First-principles data

| crystal | case | theory | remark | dissociation energy at 0 K [eV] |
|---|---|---|---|---|
| gas-phase dissociation AlMe(NMe3) → Al(NMe3) + CH3 | - | PBE0-D3(BJ)//ωB97X-D3(BJ) | not checked against measurements | 2.81 |
| gas-phase dissociation Mo(PhEt)(CO)2 → Mo(PhEt)(CO) + CO | PhEt: ethylbenzene | PBE0-D3(BJ)//ωB97X-D3(BJ) | not checked against measurements | 2.24 |
| gas-phase dissociation MoO2(acac) → MoO(acac) + O | acac: acetylacetonato | B2GP-PLYP-D3(BJ)//ωB97X-D3(BJ) | not checked against measurements; a ground state's spin is unsure | 6.68 |
| gas-phase SiFClI₂ fragmenting into SiClI₂ and atomic fluorine | - | PBE0-D3(BJ)//ωB97X-D3(BJ) | not checked against measurements | 6.02 |
| gas-phase VS₂ fragmenting into VS and atomic sulfur | - | B2GP-PLYP-D3(BJ)//ωB97X-D3(BJ) | not checked against measurements; spin-contaminated | 4.20 |
| the gas-phase dissociation SnF3(OH) → SnF3 + OH | - | CCSD(T)//ωB97X-D3(BJ) | not checked against measurements | 3.78 |
| gas-phase dissociation iPrOH → OiPr + H | parent molecule: isopropanol | CCSD(T)//ωB97X-D3(BJ) | not checked against measurements | 4.50 |
| gas-phase dissociation Hf(EtCp)(NMe2) → Hf(EtCp) + NMe2 | - | r²SCAN-D4//ωB97X-D3(BJ) | not checked against measurements | 3.74 |
| gas-phase dissociation Hthd → (CH3)2CC(OH)CHC(O)C(CH3)3 + CH3 | parent molecule: 2,2,6,6-tetramethyl-3,5-heptanedione (enol) | r²SCAN-D4//ωB97X-D3(BJ) | not checked against measurements | 2.71 |
| gas-phase dissociation HfCl3(NEt2) → HfCl3 + NEt2 | - | ωB97M-V//ωB97X-D3(BJ) | not checked against measurements | 4.22 |
| gas-phase SiHF fragmenting into SiF and atomic hydrogen | - | CCSD(T)//ωB97X-D3(BJ) | not checked against measurements | 3.16 |
| gas-phase AuBr₂ fragmenting into AuBr and atomic bromine | - | PBE0-D3(BJ)//ωB97X-D3(BJ) | not checked against measurements | 2.34 |